DFT results

MnIr3O8 (R-3m)
functional: DFT (LDA)
total magnetic moment per atom: 0.20 Bohr magnetons per atom